First-principles data

Calculations on VPt5 in Cmmm with r2SCAN meta-GGA yield a V spin moment magnitude (with SOC) of 1.40 μ_B and a net spin magnetisation including spin-orbit coupling of 1.34 μB per formula unit.
Calculations on Ti3NiPt2GaAl2 in Amm2, orthorhombic with r2SCAN meta-GGA yield a Ti spin moment magnitude (with SOC) of 0.38 μ_B and a net spin magnetisation including spin-orbit coupling of 0.51 μB per formula unit.
With r²SCAN+rVV10, we obtain for Ba3PbUS6 in R-3c, rhombohedral a U spin moment magnitude (with SOC) of 1.75 μ_B.
With r²SCAN+rVV10, we obtain for Y4SnBiN in Cmcm an Y spin moment magnitude (with SOC) of 0.13 μ_B and a net spin magnetisation including spin-orbit coupling of 1.57 μB per formula unit.
With r²SCAN+U, we obtain for Mg2FeTeO6 in P1, triclinic a Fe spin moment magnitude (with SOC) of 3.40 μ_B.
Calculations on Sc2Co3Pt in P63/mmc, hexagonal with r2SCAN meta-GGA yield a Sc spin moment magnitude (with SOC) of 0.34 μ_B, a Co spin moment magnitude (with SOC) of 1.69 μ_B and a net spin magnetisation including spin-orbit coupling of 3.60 μB per formula unit.
Calculations on LiTl3U3S8 in R-3m, rhombohedral with r²SCAN+rVV10 yield a U spin moment magnitude (with SOC) of 1.76 μ_B.
With r2SCAN meta-GGA, we obtain for CoPt5Bi in P4/mmm, tetragonal a Co spin moment magnitude (with SOC) of 2.34 μ_B and a Pt spin moment magnitude (with SOC) of 0.15 μ_B.
With r2SCAN meta-GGA, we obtain for LiPuBi in P63/mmc, hexagonal a Pu spin moment magnitude (with SOC) of 5.34 μ_B and a net spin magnetisation including spin-orbit coupling of 5.87 μB per formula unit.
With r2SCAN meta-GGA, we obtain for Li3Cd2PtO6 in C2/m a Pt spin moment magnitude (with SOC) of 0.17 μ_B and a net spin magnetisation including spin-orbit coupling of 0.55 μB per formula unit.
With r²SCAN+U, we obtain for BaLaBiCuO5 in P4mm a Cu spin moment magnitude (with SOC) of 0.59 μ_B.
With r2SCAN meta-GGA, we obtain for Fe3Ta2Se8 in Pbam, orthorhombic a Fe spin moment magnitude (with SOC) of 2.38 μ_B, a Ta spin moment magnitude (with SOC) of 0.20 μ_B and a net spin magnetisation including spin-orbit coupling of 6.22 μB per formula unit.
Calculations on Cs2NiPuO6 in P-3m1, trigonal with r²SCAN+U yield a Ni spin moment magnitude (with SOC) of 1.60 μ_B and a Pu spin moment magnitude (with SOC) of 1.28 μ_B.
Calculations on WCrB2 in Amm2, orthorhombic with r2SCAN meta-GGA yield a Cr spin moment magnitude (with SOC) of 1.51 μ_B.
With r2SCAN meta-GGA, we obtain for Ba2Bi2CuMgF14 in C2/c a Cu spin moment magnitude (with SOC) of 0.77 μ_B and a net spin magnetisation including spin-orbit coupling of 1.00 μB per formula unit.
With r²SCAN+rVV10, we obtain for HgUBr3 in R-3, rhombohedral a U spin moment magnitude (with SOC) of 2.64 μ_B and a net spin magnetisation including spin-orbit coupling of 2.90 μB per formula unit.
With r²SCAN+rVV10, we obtain for LiBiNpS4 in Imma, orthorhombic a Np spin moment magnitude (with SOC) of 2.79 μ_B.
With r2SCAN meta-GGA, we obtain for In2CrPuO8 in Cmmm, orthorhombic a Cr spin moment magnitude (with SOC) of 1.65 μ_B, a Pu spin moment magnitude (with SOC) of 2.09 μ_B and a net spin magnetisation including spin-orbit coupling of 3.89 μB per formula unit.
Calculations on BaCuCmO2(BO3) in P4bm, tetragonal with r²SCAN+U yield a Cu spin moment magnitude (with SOC) of 0.59 μ_B and a magnitude of the Cm spin magnetic moment with spin-orbit coupling of 6.34 μ_B.
Calculations on Mn2AuI8 in C2/m, monoclinic with r²SCAN+U+rVV10 yield a Mn spin moment magnitude (with SOC) of 4.45 μ_B and a net spin magnetisation including spin-orbit coupling of 9.08 μB per formula unit.
Calculations on Hf5Fe4Ir in P4/mmm, tetragonal with r2SCAN meta-GGA yield a Fe spin moment magnitude (with SOC) of 1.18 μ_B and an Ir spin moment magnitude (with SOC) of 0.20 μ_B.
With r2SCAN meta-GGA, we obtain for U2Pd2In in P4/mbm, tetragonal a U spin moment magnitude (with SOC) of 2.18 μ_B.
With r²SCAN+rVV10, we obtain for NaCa2PbCl8 in P2/m, monoclinic a Pb spin moment magnitude (with SOC) of 0.17 μ_B.
Calculations on TiFe4Sn in F-43m, cubic with r2SCAN meta-GGA yield a Ti spin moment magnitude (with SOC) of 1.22 μ_B, a Fe spin moment magnitude (with SOC) of 2.55 μ_B and a net spin magnetisation including spin-orbit coupling of 8.15 μB per formula unit.
Calculations on NiPtTeO6 in P42nm with r²SCAN+U yield a Ni spin moment magnitude (with SOC) of 1.68 μ_B.
Calculations on Ti2Co2Pt in Cmcm, orthorhombic with r2SCAN meta-GGA yield a Ti spin moment magnitude (with SOC) of 0.36 μ_B and a Co spin moment magnitude (with SOC) of 1.28 μ_B.
With r²SCAN+U+rVV10, we obtain for CsBiCuCl6 in C2, monoclinic a Cu spin moment magnitude (with SOC) of 0.61 μ_B and a net spin magnetisation including spin-orbit coupling of 1.00 μB per formula unit.
Calculations on Li2MgPuO4 in I-4m2, tetragonal with r²SCAN+U yield a Pu spin moment magnitude (with SOC) of 3.35 μ_B.
Calculations on EuGeTeO6 in P312, trigonal with r2SCAN meta-GGA yield a Eu spin moment magnitude (with SOC) of 6.58 μ_B.
With r²SCAN+U+rVV10, we obtain for Rb3WCl7 in P4/mbm, tetragonal a W spin moment magnitude (with SOC) of 1.22 μ_B.
With r2SCAN meta-GGA, we obtain for Ta6Mn5Fe in Immm, orthorhombic a Fe spin moment magnitude (with SOC) of 1.32 μ_B.
With r²SCAN+rVV10, we obtain for CsOsHBr6 in P-1 an Os spin moment magnitude (with SOC) of 1.09 μ_B.